First-principles data

formula, space group, case, theory, remark, result
MgCl2(10-14), -, "reaction Mg* + 2 Cl* + PEt3(g) → Mg vacancy + MgCl2(PEt3)(g) at a top Mg atom (originally bonded to 5 Cl), 1.56 nm² cell", rev-vdW-DF2//r2SCAN+rVV10, not checked against measurements, "overall reaction energy, normalized per atom removed 1.90 eV"
amorphous SiO2 with one OH group to six Si (modelled as Si36O75H6), -, "one HCl molecule, at one cell's lowest site, centred 2.79 Å from the nearest atom of the undisturbed glass, closest contact H to O 1.69 Å", r2SCAN+rVV10, not checked against measurements; the glass is a bond-switching model, energy of solution from the gas phase (negative if energetically favourable) -0.46 eV; zero-point energy (ZPE) contribution to the energy of solution 0.06 eV
Ru_3/IrO2(110) (clean surface), -, unreacted with the surface, RPBE, the same calculation in r2SCAN+rVV10 missed its lab check; the thin slab distorts, energy of the heaped or upright form less the flat-lying form 0.44 eV
"initially bare TiN(100), then modified (added Cl: 8.4 per nm²)", -, "recoil ejection of Cl from the surface, kick along the outward normal to the Cl atom, which has 1 Cl-Ti bond to the surface and is outermost, 0.71 nm² cell at 0 K, one trajectory after a recoil of 3.678 eV", r2SCAN molecular dynamics, -, peak pull-back force F_max(Cl) 2.31 eV/Å; height of the Cl atom above its initial position when the force peaks 0.49 Å; ejection angle from the surface normal as the Cl clears the surface 0 deg; E_∥ of Cl as it clears the surface 0.00 eV; kinetic energy of the substrate when Cl clears the surface 0.58 eV; largest displacement of any substrate atom when the chlorine atom breaks free of the surface 0.26 Å
clean ruthenium (0001) versus OH-terminated amorphous HfO2 (6.7 OH/nm²), -, "initial uptake of RuO4 with no inhibitor, precursor at 10 Pa", transition-state theory on r2SCAN+rVV10 (no better than guessing on published processes), "this method missed its lab check on sticking probabilities; first steps on ideal surfaces, not a film's selectivity; one patch of a glass that a learned potential made; the limits are for a further step that takes 1 s or no time; this approach missed its lab check on selectivity; uptake on Ru(0001) may be too high", "lower estimate of log10 of the relative uptake rate, Ru(0001) vs. HfO2, at T = 150 °C 9.5; lower estimate of log10 of the relative uptake rate, Ru(0001) vs. HfO2, at T = 250 °C 8.5; lower estimate of log10 of the relative uptake rate, Ru(0001) vs. HfO2, at T = 350 °C 7.8; upper end of the range of log10(rate on Ru(0001) / rate on HfO2) for uptake at 150 °C 18.1; upper end of the range of log10(rate on Ru(0001) / rate on HfO2) for uptake at 250 °C 18.0; upper end of the range of log10(rate on Ru(0001) / rate on HfO2) for uptake at 350 °C 18.0"
"COOH on Si-terminated RhSi(011) (MnP prototype, axes b < a < c)", -, -, rev-vdW-DF2, -, shortest adsorbate-to-substrate O–Si bond distance 1.82 Å; shortest adsorbate-to-substrate C–Rh bond distance 1.99 Å; shortest adsorbate-to-substrate C–Si bond distance 2.38 Å; longest O-C bond length in the adsorbate 1.32 Å; intra-adsorbate O–H bond length 0.98 Å
the gas-phase reaction SbH2(NEt2) → SbH2(NHEt) + C2H4, -, -, ωB97M(2)//PBE0-D3(BJ), not checked against measurements, enthalpy of reaction at 298 K 73.8 kJ/mol
adsorbed MoF2 on Mo(110) with preadsorbed C at 10.7 atoms/nm², -, 1.12 nm² cell, rev-vdW-DF2, "the surface itself rearranges; the layer rearranges into a higher form than its reference, and a lower one may exist; the layer has a lower arrangement that the search missed; may include a further rebuilding of the surface", net atoms-in-molecules (AIM) charge of the adsorbate -0.27 e; change in work function due to adsorption -0.32 eV; maximum harmonic vibrational wavenumber of the adsorbate 426 cm⁻¹
dissociation of adsorbed CH3C(C)C(CH3)CO into adsorbed CH2C(C)C(CH3)CO and H on Ru(10-15), -, -, r2SCAN+rVV10//rev-vdW-DF2, not checked against measurements, reaction energy with each species adsorbed separately -0.66 eV
Pt2Al3, P-3m1, interstitial O, PBEsol + defect scattering theory, not checked against measurements, "Δρ_0,avg/c in the dilute limit 27.9 μΩ cm per at.%"
rutile-structured TiO2 with Ti-site co-substitution of 1 Al and 1 Ta per 8-f.u. supercell, -, "lowest arrangement found, (101) film clamped to the lattice of RuO2, space group P1, the ideal rutile cell's axes, single domain at 0 K and fixed strain", r2SCAN+rVV10 with PBEsol's Born charges and ε∞, this method missed its lab check; for one orientation of the dopants; r2SCAN+rVV10 missed a lab check of how strain shifts anatase's soft mode; undoped rutile TiO2 comes out much too soft, out-of-plane polarization change ΔP_⊥ under a field of 1 MV/cm applied in the softer sense 9.65 μC cm⁻²; out-of-plane energy storage density at 1 MV/cm (softer polarity) 4.86 J/cm³
gaseous MoOCl(NH2), -, name: amidochlorooxomolybdenum, CCSD(T)//ωB97X-D3(BJ), not checked against measurements; a ground state's spin is unsure, IP_vert 8.31 eV; IE_ad 7.98 eV; VEA 1.32 eV; adiabatic electron affinity 1.61 eV
gaseous SnBr3I, -, name: tribromoiodotin, PBE0-D3(BJ)//ωB97X-D3(BJ), not checked against measurements, IP_vert 9.92 eV; IE_ad 9.61 eV; adiabatic electron affinity 2.73 eV
GeF(OH)2⁺ + F + 2e⁻ channel in electron ionization of gaseous GeF2(OH)2, -, -, B2GP-PLYP-D3(BJ)//ωB97X-D3(BJ), not checked against measurements, reaction threshold energy from thermochemistry at 0 K 13.79 eV
Ga-substituted 3C-SiC (F-43m) at a doping level of 1.5×10²¹ atoms/cm³ (3.12% of C lattice positions), -, "periodic array of neutral dopants, at the undoped r2SCAN lattice, no spin-orbit coupling", LAK on r2SCAN geometries, not checked against measurements, "band velocity relative to the undoped band's (corrected for the array's band folding, valence band, at the level that one hole per dopant would reach) 0.95; Bloch spectral weight retained by the unfolded valence band at the level corresponding to one hole per dopant 64 %; share of the band on Ga (valence band, at the level that one hole per dopant would reach) 1.2 %; share of the band on the replaced atom before doping (valence band, at the level that one hole per dopant would reach) 2.3 %"
a shorted capacitor of polar (Pca21) ZrO2 (001) between Mo(110) electrodes, -, "4 cation planes thick, bcc Mo strained to fit the film, abrupt single-domain model, polarization counted from cubic fluorite, polarity named as it started, planes counted from the interface that the polarization points away from", r2SCAN+rVV10, "not checked against measurements; the film didn't stay uniform, so its phase and any polarization are only the starting ones", DOS at the Fermi level in cation layer 1 0.095 per eV per cation; DOS at the Fermi level in cation layer 2 0.0064 per eV per cation; DOS at the Fermi level in cation layer 3 0.0068 per eV per cation; DOS at the Fermi level in cation layer 4 0.14 per eV per cation